{"compound": "V2AlC", "space_group": "P63/mmc", "system": "Ta migration by the vacancy mechanism, on Al's site, paired with a vacancy of Al", "method": "optB86b-vdW on r²SCAN geometries", "remark": "not checked against measurements", "vacancy–solute binding energy, positive for attraction [eV]": 0.00}
{"compound": "wurtzite-structure ZnO with 16.7% of its cation sites occupied by Co", "system": "stress-free, one quasi-random Zn40Co8O48 cell", "method": "DFT-HSE06", "remark": "the same calculation in r2SCAN+rVV10 missed its lab check; an electronic state is unsure", "εxx^∞ (x ⊥ c)": 3.78, "out-of-plane optical dielectric constant (parallel to c)": 3.83}
{"compound": "Mo", "space_group": "Im-3m", "system": "ordered Ga-for-Mo substitution (1 per 16 Mo sites), neutral Mo15Ga cell of symmetry Pm-3m, in tension along [100], other stresses relaxed", "method": "DFT-r2SCAN", "transverse strain ε_[010] under an applied tensile strain of 1% [%]": -0.3, "transverse strain ε_[010] under an applied tensile strain of 2.5% [%]": -0.7, "transverse strain ε_[010] under an applied tensile strain of 5% [%]": -1.3, "transverse strain ε_[010] under an applied tensile strain of 7.5% [%]": -2.0, "transverse strain ε_[010] under an applied tensile strain of 10% [%]": -2.8, "transverse strain ε_[010] under an applied tensile strain of 12.5% [%]": -3.6}
{"compound": "a-Ga-Zn-O (cation ratio Ga:Zn = 1:1)", "system": "Ga atom (bonded to 4 O; 3.28 Å from the defect) at an O vacancy holding one H (charge +1; as H on metal; the missing O was bonded to 2 Ga and 1 Zn; nearest metals Ga at 1.5 Å, Ga at 2.1 Å, Zn at 2.3 Å, Ga at 3.3 Å and Ga at 3.4 Å)", "method": "DFT-r2SCAN", "remark": "such values missed their lab check; a learned potential made the glass", "⁷¹Ga quadrupolar coupling constant C_Q [MHz]": 18.9, "quadrupole asymmetry parameter η": 0.64}
{"compound": "4H-SiC", "space_group": "P6_3mc", "system": "fluorine–arsenic defect pair (F_i–As_Si), 4H polytype, charge 0, on the Si site with 4 C at 1.88 to 1.89 Å, atom: F with 3 Si at 1.87 to 1.90 Å and 6 C at 2.26 to 2.31 Å, part of the defect", "method": "HSE06 ΔSCF on r²SCAN geometries", "remark": "such values missed their lab check, which had only other elements", "F 1s core-level binding energy shift relative to substitutional F on the C site in charge state +1 [eV]": -2.41}
{"compound": "monoclinic ZrO2", "space_group": "P2_1/c", "system": "germanium–carbon defect pair (Ge_Zr–C_O), charge +2, at a 3-fold site of O, C1 symmetry, local vibrational mode: the 2nd highest of 2", "method": "RPBE at r²SCAN's lattice", "remark": "its lab check passed, but had no case like this", "vibrational frequency in the harmonic approximation [cm-1]": 1311}
{"compound": "reaction Ir(cod)(Cp)* → Ir(cyclo[CCH2CH2CHCHCH2CH2CH])(Cp)* + H* on Ir(111) precovered with 1.2 (Cp) per nm²", "system": "1.61 nm² cell, cod: 1,5-cyclooctadiene", "method": "optB88-vdW//rev-vdW-DF2", "remark": "the same calculation in rev-vdW-DF2 missed its lab check on clean surfaces' barriers", "activation energy from the adsorbed reactant [eV]": 0.81}
{"compound": "thermal MoSi2 ALD (Mo(C6H6)2 → SiH3Cl) on the Si-terminated (10-11) face of hexagonal-phase MoSi2", "system": "doses: 10 Pa for 2 s then 100 Pa for 10 s, with 5 s purges", "method": "a mean-field microkinetic model on optB88-vdW//rev-vdW-DF2 (worse than guessing on published processes)", "remark": "this model missed its lab check; the model has no sink for the precursor's carbon, so any that stays limits growth; some by-products' volatility is assumed; no growth of MoSi2, with solid SiC favoured; that may be false, as this functional puts deposition too far uphill; the lack of growth may be false, as a ligand can't leave in the model", "net Mo gain per ALD cycle at a substrate temperature of 200 °C [atoms/nm²]": 0.00, "net Si gain per ALD cycle at a substrate temperature of 200 °C [atoms/nm²]": 0.00}
{"compound": "interstitial F in amorphous In-Ga-Zn oxide (In:Ga:Zn = 2:1:1)", "system": "at a site where it rests at charge -1 as a fluoride ion, with F bonded to In at 2.22 Å, In at 2.23 Å, Fermi level at the conduction band minimum, against ½F2", "method": "DD-PBE0", "remark": "a learned potential made the glass; not checked against measurements; one site in one model", "charged-state formation energy (q = -1) [eV]": -3.52}
{"compound": "amorphous InGaZnO4 generated with a cooling rate of 3 K/ps", "system": "24 Ga atoms, defect-free, quenched sample 6", "method": "DFT-r2SCAN", "remark": "not checked against measurements; a learned potential made the glass", "initial-state Ga 1s XPS shift (std. dev. over atoms) [eV]": 0.20, "lowest initial-state Ga 1s BE shift relative to the site average [eV]": -0.26, "most positive initial-state Ga 1s chemical shift from the average binding energy of these gallium atoms [eV]": 0.44}
{"compound": "Al3 Cu2", "space_group": "P-3m1", "system": "isolated [10-10] nanowire with a diameter of 0.74 nm, made, 21 atoms per repeat, as Al13Cu8", "method": "PBEsol on rescaled r²SCAN geometries", "remark": "not checked against measurements; partly reconstructed from the ideal cut", "energy per atom relative to the bulk crystal at 0 K (excess atoms referenced to Al metal) [eV/atom]": 0.675, "excess energy per unit nominal surface area at 0 K with metallic aluminum as the reference for surplus atoms [J m⁻²]": 1.38}
{"compound": "reaction Rh(C2H4)2(acac)* → Rh(C2H4)2* + acac* on Rh(111) precovered with 10.2 O per nm²", "system": "1.57 nm² cell, acac: acetylacetonate", "method": "rev-vdW-DF2", "remark": "this method missed its lab check on clean surfaces' barriers", "apparent activation barrier, referenced to the gas-phase reactant [eV]": 0.23}
{"compound": "free-standing La2O3 (01-11) thin film of 6 cation layers (hexagonal, P-3m1)", "system": "indexed on a 3.9 × 3.9 × 6.1 Å cell, 2×1 cell, with 3 NH3 taken up on each face per 55 Å² cell", "method": "r²SCAN+rVV10", "remark": "not checked against measurements", "surface energy per unit area (mean of both faces, relative to the crystal and free NH3 at 0 K) [J m⁻²]": 0.27, "energy relative to bulk hexagonal (P-3m1) phase and free NH3 at 0 K [meV per cation]": 78.0, "E_ads per NH3 on the clean slab (negative if exothermic) [eV]": -0.749}
{"compound": "baddeleyite-type HfO2", "system": "tin–lanthanum defect pair (Sn_Hf–La_Hf), charge -1, atom: O with 3 Hf at 2.04 to 2.16 Å, 2.7 Å from the defect", "method": "HSE06 ΔSCF on r²SCAN geometries", "remark": "such values missed their lab check", "O 1s XPS chemical shift vs. the equivalent site in the defect-free crystal [eV]": -0.92, "O 1s core-level binding energy shift relative to the average over O sites in the perfect crystal [eV]": -0.66}
{"compound": "an extra Sr atom in phosphosilicate glass with one P to eight Si", "system": "charge +2, Fermi level at mid-gap, mean over cells' lowest sites", "method": "PBEsol on r²SCAN geometries", "remark": "not checked against measurements; the glass is a bond-switching model", "incorporation energy with respect to bulk Sr [eV]": -2.83, "solution energy relative to an isolated Sr atom [eV]": -4.64}
{"compound": "a rearranged form of amorphous SiO2 with OH, after adsorbing 4.1 HF per nm²", "system": "1.45 nm² cell", "method": "r²SCAN+rVV10", "remark": "a rebuilt layer, which a real surface needn't reach; one patch of a glass that a learned potential made", "ΔE_vac vs. the unmodified surface (referenced to the potential deep in the slab) [eV]": 0.36}